Crystal; Case; Theory; Remark; Frequency of the a-polarised soft phonon [cm^-1]; ω_soft (E ∥ b) [cm^-1]; Frequency of the soft mode polarized along c [cm^-1]; Soft-mode fraction of the ionic dielectric tensor component ε_ion,aa; Soft-mode share of the b-axis lattice permittivity; Soft-mode fraction of the ionic dielectric tensor component ε_ion,cc
perovskite-phase SrTiO3 with Ba occupying 4 of the Sr sites in 8 formula units; one quasi-random cell, (110) film at 0% biaxial strain, space group Cc, pseudocubic axes a ≤ b; r2SCAN+rVV10; "this method missed its lab check; for one orientation of the dopants; the cell is polar, so this may be a frozen ferroelectric's response; r2SCAN+rVV10 missed a lab check of how strain shifts anatase's soft mode; omits the quantum motion that keeps real SrTiO3 non-polar"; 143; 143; 101; 0.36; 0.36; 0.14
perovskite GdScO3; (111) film at +2% biaxial strain, space group P21/c, pseudocubic axes a ≤ b ≤ c; r2SCAN+rVV10; "this method missed its lab check; r2SCAN+rVV10 missed a lab check of how strain shifts anatase's soft mode"; 169; 169; 129; 0.24; 0.24; 0.57
rutile TiO2 with 1 Ce for Ti in 16 formula units; stress-free, space group Cm, the ideal rutile cell's axes a ≤ b; DFT (PBEsol); "the same calculation in r2SCAN+rVV10 missed its lab check; the rutile cell can't hold a distortion that may lower it; functionals disagree on how polar it is; the cell is polar, so this may be a frozen ferroelectric's response; its symmetry isn't settled; undoped rutile TiO2 comes out much too soft"; 55; 55; 87; 0.27; 0.27; 0.15